| Formula | System | Method | Remark | Result |
|---|---|---|---|---|
| bare Ge(100) p(2×2) surface with tilted dimers | F atom (in F4W; bonded to W; F-W 1.93 Å; one of 2 alike) of the adsorbed product of the step WF5* → WF4* + F* (earlier: WF6 dissociates at its bond to F), adsorbate coverage of 0.78 per nm² | r2SCAN ΔSCF on r2SCAN+rVV10 geometries | not checked against measurements; the product may have lower forms | initial-state part of the F 1s shift (relative to F bonded to W in gaseous WF6) -2.20 eV |
| clean (001) face of HfO2 in the monoclinic phase | F atom (bonded to N, and to Hf of the surface) of intact adsorbed NF3, adsorbate coverage of 0.95 per nm² | r2SCAN ΔSCF on r2SCAN+rVV10 geometries | not checked against measurements; the surface is metastable, as it has a lower form; at best metastable, as a reacted form is lower | initial-state part of the F 1s shift (relative to F bonded to N in gaseous NF3) 0.86 eV |